Computed values

DFT-r2SCAN predicts that tetragonal BaAuZn2Sn (I4mm, No. 107) has a quadrupole coupling size (Au) of 56.0 MHz, a highest NQR line (Au) of 28.0 MHz and a field gradient's asymmetry (Zn) of 0.24.
DFT-r2SCAN predicts that ScNiRhIr (Pmmm) has a quadrupole coupling size (Ir) of 259 MHz and a highest NQR line (Ir) of 131 MHz.
DFT-r2SCAN predicts that orthorhombic MnIrZn4 (Cmcm, No. 63) has a quadrupole coupling size (Ir) of 265 MHz and a highest NQR line (Ir) of 132 MHz.
DFT-r2SCAN predicts that tetragonal Ba5Sr4In4 (I4/m, No. 87) has a quadrupole coupling size (In) of 110 MHz and a highest NQR line (In) of 18.0 MHz.
DFT-r2SCAN gives Sr2NiIrAl4 (Amm2) a quadrupole coupling size (Ir) of 444 MHz and a highest NQR line (Ir) of 225 MHz.
DFT-r2SCAN gives triclinic La3IrAu (P-1, No. 2) a quadrupole coupling size (Au) of 206 MHz and a highest NQR line (Au) of 110 MHz.
DFT-r2SCAN predicts that Ni2Rh9Ir (P4/mmm) has a quadrupole coupling size (Ir) of 21.2 MHz and a highest NQR line (Ir) of 10.6 MHz.
DFT-r2SCAN predicts that monoclinic CoNi2Ir (P2/m, No. 10) has a quadrupole coupling size (Ir) of 105 MHz and a highest NQR line (Ir) of 54.0 MHz.